[B3LYP-D4/C-PCM with no outer waters] aqueous species Mn(C3H3O4)(H2O)4⁺, octahedral, sextet, ligand bound by 2 carboxyl O, protonated at carboxyl O; ligand, in any protonation state: malonate: shortest Mn–O(carboxyl) bond length = 2.100 Å, length of the longest manganese–carboxyl oxygen bond = 2.225 Å, shortest Mn–O(water) distance = 2.215 Å, longest Mn–OH2 bond length = 2.233 Å